Simulation summary

r2SCAN with spin–orbit coupling run on BaMgP2O7 (P21/c, no. 14), conduction-band electrons finished: Seebeck coefficient S at room temperature and doping concentration 1e+18 cm⁻³ = -409 μV/K, Seebeck coefficient S at room temperature and doping concentration 1e+19 cm⁻³ = -218 μV/K, Seebeck coefficient S at room temperature and doping concentration 1e+20 cm⁻³ = -72 μV/K
HSE run on Sr(BrO3)2·H2O (C2/c) finished: electronic dielectric constant = 2.81, n = 1.68, optical birefringence = 0.095, below-gap reflectance = 0.064, optical polarizability = 14.2 Å³ per formula unit